First-principles data

crystal; space group; functional; result; lab value
GaFeAg2O4; P-3m1, no. 164; hybrid DFT (HSE06); "electronic permittivity 5.60; refractive index 2.37; birefringence 0.118; reflectance below the gap 0.165; electronic polarisability 14.1 Å³ per formula unit"; -
AlLuO3; Imma, no. 74; hybrid DFT (HSE06); "electronic permittivity 3.75; refractive index 1.94; birefringence 0.052; reflectance below the gap 0.102; electronic polarisability 5.66 Å³ per formula unit"; AlLuO3 (Pnma): refractive index = 1.94 (298 K, Ce-activated)
Sn2P2Se6; P21/c, no. 14; hybrid DFT (HSE06); "electronic permittivity 9.40; refractive index 3.07; birefringence 0.191; reflectance below the gap 0.258; electronic polarisability 45.5 Å³ per formula unit"; -
Ni3(AsO4)2; Cmce; r2SCAN+U and HSE06; "electronic permittivity 3.82; ionic permittivity 4.17; refractive index 1.95; birefringence 0.019; reflectance below the gap 0.104; electronic polarisability 15.8 Å³ per formula unit"; -
V2O4F; Cc, no. 9; hybrid DFT (HSE06); "electronic permittivity 3.77; refractive index 1.94; birefringence 0.191; reflectance below the gap 0.103; electronic polarisability 11.4 Å³ per formula unit"; -
lithiowodginite (Ta3LiO8); -; hybrid DFT (HSE06); "electronic permittivity 4.42; refractive index 2.10; birefringence 0.109; reflectance below the gap 0.126; electronic polarisability 17.5 Å³ per formula unit"; -
MnCaTeO6; P312, no. 149; hybrid DFT (HSE06); "electronic permittivity 3.98; refractive index 2.00; birefringence 0.365; reflectance below the gap 0.110; electronic polarisability 13.3 Å³ per formula unit"; -
Re2MgSr4O12; R-3m, no. 166; hybrid DFT (HSE06); "electronic permittivity 4.23; refractive index 2.06; birefringence 0.014; reflectance below the gap 0.119; electronic polarisability 29.3 Å³ per formula unit"; -
ZnO; P3m1; DFT (r2SCAN); "electronic permittivity 4.46; ionic permittivity 4.74; refractive index 2.11; birefringence 0.005; reflectance below the gap 0.128; electronic polarisability 3.02 Å³ per formula unit"; "ZnO (P63mc): electronic permittivity = 3.72; ZnO (hexagonal, P63mc): size of the birefringence = 0.016 (at 589 nm); ZnO (wurtzite, P63mc): refractive index = 2.029 (one of two listed values)"
BaMo2O16P4; P21/c, no. 14; r2SCAN+U and HSE06; "electronic permittivity 2.99; ionic permittivity 7.02; refractive index 1.73; birefringence 0.059; reflectance below the gap 0.072; electronic polarisability 29.3 Å³ per formula unit"; -
Y3MnAlS7; P63; hybrid DFT (HSE06); "electronic permittivity 6.24; refractive index 2.50; birefringence 0.036; reflectance below the gap 0.183; electronic polarisability 37.9 Å³ per formula unit"; -
ZrLa2S5; Pnma, no. 62; hybrid DFT (HSE06); "electronic permittivity 7.65; refractive index 2.77; birefringence 0.095; reflectance below the gap 0.220; electronic polarisability 29.2 Å³ per formula unit"; -